r2SCAN meta-GGA run on InGaZnO₄ (amorphous, low density, 4.75 g/cm³), O atom (bonded to 1 In, 1 Ga and 1 Zn at 1.85 to 2.05 Å), melt-quench model no. 6, without defects (remark: such values missed their lab check; a learned potential made the glass) finished: C_Q(¹⁷O) = 5.07 MHz, η_Q = 0.50